First-principles data

Zr$_4$SiC$_2$ (space group P6$_3$/mmc) was studied in r²SCAN, where its net magnetization equals 0.00 Bohr magnetons per atom.
Within r2SCAN+rVV10, MgCu$_2$GeTe$_4$ (space group I-4) (temperature: 300) is found to have a lattice contribution to the thermal conductivity at 300 K, maximized over direction (Boltzmann equation, r2SCAN functional) of 5.59 W/mK, an isotopically pure average lattice thermal conductivity at 300 K (r2SCAN, BTE) of 5.55 W/mK, a 4ph scattering rate Γ$_{4ph}$ normalised by the total rate for heat-carrying modes at 300 K (BTE with r2SCAN force constants) of 17.0 %, a Λ$_{50}$ at 300 K (phonon BTE, r2SCAN) of 101.0 nm, an aa component of the lattice thermal conductivity tensor at 300 K (BTE with r2SCAN force constants) of 5.59 W/mK and a lattice thermal conductivity along the b axis at 300 K (BTE, r2SCAN) of 5.59 W/mK.
Within r2SCAN, intrinsic part, bands filled at 300 K, Ir$_3$MgSc$_2$ (space group P-3m1) is found to have a spin Hall conductivity (r2SCAN) of -78 ħ/e S/cm and a r2SCAN spin Hall conductivity with spin polarization parallel to the spin current of 23 ħ/e S/cm.
Pt$_2$Ho$_5$Te$_2$ (space group Cmcm) (temperature: 300) was studied in Boltzmann equation in r2SCAN (remark: without scattering by electrons; metallic, and in good metals electrons carry most of the heat; the lattice part leaves out scattering by electrons, so may be too high), where its r2SCAN BTE lattice thermal conductivity at 300 K, averaged over x, y and z equals 0.50 W/mK, its lattice contribution to the thermal conductivity along the least conducting axis at 300 K, calculated by solving the BTE with the r²SCAN functional equals 0.41 W/mK and its r2SCAN Boltzmann-transport lattice thermal conductivity anisotropy (highest/lowest direction) at 300 K equals 1.51.